Simulation summary

crystal	space group	system	functional	remark	result	experiment
Sr3AlO4F	I4/mcm	-	r2SCAN	-	average volume per atom 14.1 Å³ per atom	-
bridgmanite (magnesium metasilicate)	Pnma, #62	-	r2SCAN	-	formation energy per atom -2.87 eV/atom	formation enthalpy = -1450 kJ/mol (perovskite, 298 K)
alpha-quartz-type gallium arsenate	P3_121, #152	-	r2SCAN	without LO-TO splitting	highest Γ-point phonon frequency 958 cm^-1	-
Ca2Ti2O5Br2	I4/mmm, #139	-	r2SCAN+rVV10	-	total magnetic moment per atom 0.00 μB per atom	-
MgZn2P2	P-3m1, #164	-	r2SCAN+rVV10	-	modulus of rigidity 45 GPa; E-modulus 115 GPa	-
ordered InTe0.5S2.5	P1, #1	-	r2SCAN	-	density 3.71 g/cm^3; energy relative to the most stable decomposition products 99 meV atom⁻¹; E_coh 3.11 eV/atom	-
Ba2La2O5	Pbam	(100) surface	r2SCAN	-	adsorption energy of intact H2 (r²SCAN) -0.13 eV	-
Sr2Fe2OSe2F2	I4/mmm	-	r2SCAN	-	magnetisation μ_0M 0.00 T; FM stabilisation energy against the most favourable competing order -53 meV per magnetic atom	-